DFT results

[SCAN+rVV10] Ca₂Ag₃In₂ intermetallic (C2/m, No. 12): N(E) within ~0.2 eV of EF = 0.490 states/eV per atom
[LDA] Pt₂In₃ intermetallic, (0001) surface slab, ca. 11 Å thick: calculated energy band gap = 0.00 eV
[r²SCAN] In₄GaN₅ (indium gallium nitride) (Imm2, No. 44): calculated electronic gap between occupied and empty levels = 0.118 eV
[r²SCAN] HfIr2Ga (Fmmm): B0 = 237 GPa
[BEEF-vdW] Mg₆Sn₅Bi intermetallic (C2/m, No. 12), germanium incorporated on the tin sublattice (site 3 of 3), sublattice concentration 1/10: N(E) within ~0.4 eV of EF = 0.418 states/eV per atom
[PBEsol] Ba₂RuRhGe₂ (barium ruthenium rhodium germanide) (P-4m2, No. 115), platinum incorporated on the rhodium sublattice, sublattice concentration 1/4: a-axis lattice constant = 4.274 Å, avg. dopant–NN distance (4 neighbors) = 2.515 Å, change in average atomic volume = 0.410 %
[PBEsol] LiCaSb (lithium calcium antimonide) (Pnma, No. 62), (001) surface plane, 8.2 Å thin film: mean nearest-neighbor separation = 2.848 Å, film thickness t from the outermost nuclear positions = 6.882 Å, shortest interatomic distance = 2.719 Å
[HSEsol] La₆GaSn₂ intermetallic (P-62m, No. 189), (10-10) surface plane, 21.2 Å thin film (remark: doubtful: it includes the strain energy of another functional's geometry): surface energy per unit area = 0.97 J/m2